DFT results

According to r2SCAN+rVV10 with HSE06 band edges, the cubic SrF2(110)/tetragonal GeO2(110) heterojunction has a valence offset (film less substrate) of -0.902 eV and a conduction offset (film less substrate) of 4.42 eV.

At the r2SCAN+rVV10 with HSE06 band edges level, I41/a SrMoO4(112) on C2/c YNbO4(010) shows a valence offset (film less substrate) of -0.269 eV and a conduction offset (film less substrate) of -0.271 eV.

According to r2SCAN+rVV10 with HSE06 band edges, F-43m ZrCoBi(110) on F-43m AlSb(110) has a valence offset (film less substrate) of 0.381 eV and a conduction offset (film less substrate) of 0.122 eV.

At the r2SCAN+rVV10 with HSE06 band edges level, the tetragonal MgF2(110)/cubic GaN(110) heterojunction shows a valence offset (film less substrate) of -4.13 eV and a conduction offset (film less substrate) of 2.50 eV.

At the r2SCAN+rVV10 with HSE06 band edges level, the fluorite CaF2(111)/rhombohedral RbTmS2(0001) heterojunction (remark: 4f levels left out) shows a valence offset (film less substrate) of -6.97 eV and a conduction offset (film less substrate) of -0.664 eV.

At the r2SCAN+rVV10 with HSE06 band edges level, the tetragonal KAlF4(001)/tetragonal TlAlF4(001) heterojunction shows a valence offset (film less substrate) of -2.23 eV and a conduction offset (film less substrate) of 2.20 eV.

At the r2SCAN+rVV10 with HSE06 band edges level, the trigonal MgCl2(0001)/cubic MgSe2(110) heterojunction shows a valence offset (film less substrate) of -2.98 eV and a conduction offset (film less substrate) of 1.35 eV.

According to r2SCAN+rVV10 with HSE06 band edges, the cubic SrCl2(110)/rhombohedral BaSiF6(10-10) heterojunction has a valence offset (film less substrate) of 3.97 eV and a conduction offset (film less substrate) of 0.299 eV.